Calculated properties

DFT (r2SCAN) run on ordered Ga₀.₂₅Al₀.₇₅As (Amm2) finished: a = 4.016 angstrom, cell length b = 8.028 angstrom, unit-cell edge length c = 11.34 angstrom, ρ = 4.090 g/cm^3, average nearest-neighbor distance = 2.456 angstrom
DFT (r2SCAN) run on YScTe (P4/nmm) finished: a = 4.239 angstrom, unit-cell edge length c = 8.376 angstrom, ρ = 5.771 g/cm^3, average nearest-neighbor distance = 3.049 angstrom, mean Y–neighbor distance (5 nearest neighbors) = 3.133 angstrom
DFT (r2SCAN) run on CdLiVO₄ (Cmcm), at 5 GPa finished: a = 5.885 angstrom, cell length b = 8.765 angstrom, unit-cell edge length c = 6.354 angstrom, ρ = 4.748 g/cm^3, average nearest-neighbor distance = 1.812 angstrom, average distance from the Cd site to its 6 nearest neighbors = 2.255 angstrom
r2SCAN+D3(BJ) run on Sn₃Se₄Te₂ (P3m1), at 1 GPa finished: a = 3.903 angstrom, unit-cell edge length c = 18.71 angstrom, ρ = 6.238 g/cm^3, average nearest-neighbor distance = 2.770 angstrom, shortest bond length from Sn to its first coordination sphere = 2.729 angstrom, longest Sn–X distance (X = first-shell neighbor) = 2.892 angstrom
DFT (r2SCAN) run on Cd2AlNO2 (Cmc21) finished: a = 10.16 angstrom, cell length b = 5.965 angstrom, unit-cell edge length c = 5.477 angstrom, ρ = 5.959 g/cm^3, average nearest-neighbor distance = 1.940 angstrom, mean N–neighbor distance (2 nearest neighbors) = 1.851 angstrom
DFT (r2SCAN) run on In2Al3As5 (R3m) finished: a = 4.133 angstrom, unit-cell edge length c = 50.73 angstrom, ρ = 4.550 g/cm^3, average nearest-neighbor distance = 2.488 angstrom
DFT (r2SCAN) run on La₃NOS₂ (C2/m) finished: a = 15.87 angstrom, cell length b = 4.091 angstrom, unit-cell edge length c = 10.06 angstrom, ρ = 5.241 g/cm^3, average nearest-neighbor distance = 2.508 angstrom, interaxial angle β in the conventional cell = 97.64 degrees
DFT (r2SCAN) run on Cu2SiSe3 (Imm2), at 2 GPa finished: a = 3.851 angstrom, cell length b = 11.45 angstrom, unit-cell edge length c = 5.490 angstrom, ρ = 5.377 g/cm^3, average nearest-neighbor distance = 2.309 angstrom, shortest bond length from Si to its first coordination sphere = 2.246 angstrom; vs observed: Cu2SiSe3 (β, monoclinic, Cc) at ambient pressure: density = 5.237 g/cm³ (X-ray density)